DFT results

crystal & symmetry & case & method & remark & Abbe number (ν$_{d}$) \\
\hline
LuAlO$_{3}$ (lutetium orthoaluminate) & R3c & - & r²SCAN with independent particles and HSE06's gap & - & 60.3 \\
KNaLuF$_{5}$ & C222$_{1}$ & gap: HSE06, wavelength: 589, thickness: 500 & an independent-particle absorption spectrum (r²SCAN+rVV10, shifted to HSE06's gap) & - & 115.0 \\
ThGeO$_{4}$ (thorium orthogermanate) & I4$_{1}$/amd & - & r²SCAN with independent particles and HSE06's gap & - & 50.2 \\
alpha-PbO2-type tin(IV) oxide & - & gap: HSE06, wavelength: 589, thickness: 500 & an independent-particle absorption spectrum (r²SCAN, shifted to HSE06's gap) & - & 27.8 \\
Ag$_{3}$B$_{6}$O$_{10}$I & R3m & gap: HSE06, wavelength: 532, thickness: 500 & an independent-particle absorption spectrum (r²SCAN, shifted to HSE06's gap) & - & 30.3 \\
AgHfF$_{5}$ & I$\bar{4}$ & gap: HSE06, wavelength: 589, thickness: 500 & an independent-particle absorption spectrum (PBEsol, shifted to HSE06's gap) & - & 61.0 \\
K$_{2}$AgPS$_{4}$ & I$\bar{4}$ & gap: HSE06, wavelength: 1064, thickness: 500 & an independent-particle absorption spectrum (r²SCAN, shifted to HSE06's gap) & - & 16.8 \\
WOCl$_{4}$ (tungsten tetrachloride oxide) & P4 & - & an independent-particle absorption spectrum (r²SCAN+D4, shifted to HSE06's gap) & on HSE06's gap & 5.7 \\